beta-MoSi₂ (P6₂22), Li interstitial; DD-RSH-CAM; Li–Si nearest-neighbour bond length for charge +1: 1.99 angstrom
GeSi3 (P-4m2), Li on Ge's site, an ordered alloy; HSE06 hybrid DFT; Li–Si nearest-neighbour bond length for charge +1: 2.48 angstrom; Li displacement from the ideal lattice site, charge state +1: 0.32 angstrom; Li–Si nearest-neighbour bond length for charge 0: 2.43 angstrom; Li displacement from the ideal lattice site, charge state 0: 0.21 angstrom; Li–Si nearest-neighbour bond length for charge -1: 2.32 angstrom; Li displacement from the ideal lattice site, charge state -1: 0.53 angstrom